First-principles data

- Mg₄RhCu₃ (space group P4/mmm, no. 123), Fe_Rh, 1/4 substitution: DFT (LDA) mean density of states in a window of roughly ±0.4 eV centred on E_F 0.450 states/eV per atom, spin polarisation near the Fermi level -15.38 %, total spin magnetic moment of the cell 2.28 Bohr magnetons, largest atomic spin magnetic moment 2.243 Bohr magnetons
- TaNb₄C₅ (space group R-3m, no. 166): DFT (r2SCAN) mean density of states in a window of roughly ±0.4 eV centred on E_F 0.344 states/eV per atom
- MgLaAgSi₂(100) surface (space group I-4m2, no. 119), thickness t = 6.4 Å: PBEsol+D3 (remark: doubtful: it includes the strain energy of another functional's geometry) surface energy γ 1.61 J/m^2
- Co₃AlSi₅ (space group P-1, no. 2), neutral Vac_Al, supercell of 36 atoms: vdW-DF3-opt1 mean density of states in a window of roughly ±0.4 eV centred on E_F 0.504 states/eV per atom
- Sr₂Pd (space group I4/mmm, no. 139), Li_Pd, 1/9 substitution: DFT (r2SCAN) unit cell dimension a 3.824 angstrom, c-axis length 14.47 angstrom, avg. dopant–NN distance (8 neighbors) 3.383 angstrom, atomic volume change ΔΩ/Ω_0 1.803 %
- In₆GaP₄As₃ (space group Cm, no. 8), Ge_As (next to 4 In), 1/9 substitution: DFT-PBEsol substitution energy 1.15 eV
- Y₂LuScO₆ (space group P2₁/c, no. 14): MACE-MPA-0 (machine-learned potential) formation energy from the elements -3.70 eV per atom
- HfNb2C2 (space group C2/m): DFT (r2SCAN) mean density of states in a window of roughly ±0.4 eV centred on E_F 0.313 states/eV per atom
- SnGe3Te4 (space group Pm): r2SCAN+rVV10 unit cell dimension a 7.362 angstrom, b-axis length 4.240 angstrom, c-axis length 7.703 angstrom
- NbSn4S6Se4 (space group P3m1): r2SCAN+D3(BJ) mean density of states in a window of roughly ±0.4 eV centred on E_F 0.166 states/eV per atom
- Na₅GaGe₂(100) surface (space group P2₁/m, no. 11), thickness t = 11.1 Å: PET-OMat-S (machine-learned potential) surface energy γ 0.31 J/m^2
- VW₃Rh₈ (space group C2/m, no. 12): SOGGA11 (remark: doubtful: it includes the strain energy of another functional's geometry) formation energy from the elements -0.23 eV per atom
- Fe₃RuCo₂Ni₂ (space group Fmm2, no. 42): hybrid DFT (HSE06) (remark: doubtful: it includes the strain energy of another functional's geometry) formation energy from the elements -0.01 eV per atom
- Ba₄CrCuF₁₂ (space group C2/m, no. 12): hybrid DFT (HSE06) ρ 5.097 g cm⁻³, average nearest-neighbour interatomic distance 2.213 angstrom, unit cell dimension a 6.112 angstrom, b-axis length 15.56 angstrom, c-axis length 6.116 angstrom, conventional-cell β 90.01 degrees
- Y3IrPd2Al3 (space group P31m), neutral Y-on-Al antisite, 27-atom cell: DFT (r2SCAN) mean density of states in a window of roughly ±0.4 eV centred on E_F 0.652 states/eV per atom
- WIr (space group Cmmm): hybrid DFT (HSE06) mean density of states in a window of roughly ±0.4 eV centred on E_F 0.552 states/eV per atom